We ran LDA on 1T-MnSe2 in P-3m1 (+1.5% biaxial strain in the (0001) plane) and found that its density of states within about 0.2 eV of the Fermi energy is 0.683 states/eV per atom, its mean Fermi velocity ⟨vF⟩ is 2.338 10⁵ m/s, its degree of spin polarisation around EF is -44.32 % and its largest single-site spin moment (m_max) is 2.853 Bohr magnetons. In the lab, unstrained MnSe2 (pyrite, Pa-3) shows an ordered moment of 5 μB (for Mn).

When Mg3Se4Zn in Cmmm is calculated with HSE, the theoretical lowest direct bandgap is 1.556 eV.

When SrCaZn2Sn2 in P3m1 is calculated with PET-OMAD-S (machine-learned potential), the lowest zone-center optical phonon frequency (negative if imaginary) is 81.79 cm-1.

We ran PBEsol+DMFT on AgNiTi2 in P4/mmm and found that its largest long-lived d-shell local moment in the paramagnetic state is 0.299 Bohr magnetons, its largest unscreened (instantaneous) d-shell local moment is 1.690 Bohr magnetons and its m*/m_band is 1.325.

When AuSb2Sn in Cmmm is calculated with GGA-PBEsol, the enthalpy of formation is -0.05 eV per atom.

We ran TM on GeN4SiZn2 in I-42m (remark: doubtful: it includes the strain energy of another functional's geometry) and found that its enthalpy of formation is -0.49 eV per atom.

We ran AM05 on In2GaAlP4 in Cm (-3.6% biaxial strain in the (100) plane) and found that its theoretical lowest direct bandgap is 1.185 eV.

We ran vdW-DF on SSe3SnZr in P3m1 (remark: without LO-TO splitting) and found that its top zone-centre optical mode is 282 cm-1.

When KRbNaInF6 in F-43m is calculated with PBEsol+D3, the bulk modulus B0 is 51 GPa.

When AlCu2S4Tl in I-42m is calculated with r2SCAN+rVV10, the enthalpy of formation is -0.69 eV per atom.

We ran MACE-MPA-0 (machine-learned potential) on Cl2CsCu in P4/nmm and found that its lowest zone-center optical phonon frequency (negative if imaginary) is -69.96 cm-1.

When AlCaSi in I41md is calculated with SevenNet-l3i5 (machine-learned potential), the lowest zone-center optical phonon frequency (negative if imaginary) is 82.48 cm-1.